Computed values

Q: What does HSE06 give for IrRh4 (R-3m) (remark: doubtful: it includes the strain energy of another functional's geometry)?
A: The enthalpy of formation is 0.00 eV per atom.

Task: estimate the HSE06 result for Cd substituting for Ag (site 2 of 2) in Ag3NbSe2Te2 (Cmm2) (1 in 12).
Answer: calculated maximum gap around the Fermi energy 0.796 eV, calculated ε(lowest unoccupied) − ε(highest occupied) 0.490 eV, M_tot per cell 1 Bohr magnetons and max. atomic spin moment ms 0.412 Bohr magnetons

Q: What does SOGGA give for a neutral N interstitial in TiNbCo4 (C2/m) (36-atom cell, from the pure elements) (remark: doubtful: it includes the strain energy of another functional's geometry)?
A: The E_f is -0.70 eV.

Q: What does HSE06 give for Li2SnS3 (Cc)?
A: The calculated Eg is 3.19 eV.
When Li2SnS3 (monoclinic, C2/c) is measured, the band gap is 2.38 eV.

Task: estimate the r2SCAN result for the neutral V_In defect (site 2 of 4) in In6N2P3As (Cm) (36-atom cell) (remark: doubtful: the moment doesn't fit the electron count, so bands are partly filled on this k-mesh).
Answer: M_tot per cell 0.675 Bohr magnetons and max. atomic spin moment ms 0.045 Bohr magnetons

Task: estimate the r²SCAN+D3(BJ) result for a nanosheet of HRhS2 (Pmn21) (2 layers).
Answer: cleaving energy 0.40 J/m2

Q: What does RS-DDH give for the P_O defect in Sn2OF5 (C2/m) (1 in 4)?
A: The calculated maximum gap around the Fermi energy is 3.811 eV, the calculated ε(lowest unoccupied) − ε(highest occupied) is 3.811 eV, the M_tot per cell is 1 Bohr magnetons and the max. atomic spin moment ms is 0.559 Bohr magnetons.

Q: What does HSE06+D3(BJ) give for the Bi_Se defect (next to 1 Pt and 2 Sn) in VSn2PtSe8 (P2/m) (1 in 16)?
A: The M_tot per cell is 3.467 Bohr magnetons and the max. atomic spin moment ms is 1.923 Bohr magnetons.